First-principles data

ωB97M-V//ωB97X-D3(BJ) predicts that gaseous As(O)H2⁺ (cation of: dihydridooxoarsenic) has a ground-state multiplicity of 1. ωB97M-V//ωB97X-D3(BJ) gives gaseous TaOI⁻ (anion of: iodooxotantalum) a ground-state multiplicity of 2. ωB97M-V//PBE0-D3(BJ) predicts that gaseous CdCl has a spin multiplicity of the ground state of 2. ωB97M-V//ωB97X-D3(BJ) predicts that gaseous MoCp(allyl)(CO)⁺ (cation of: (allyl)(carbonyl)(cyclopentadienyl)molybdenum) has a ground-state multiplicity of 2.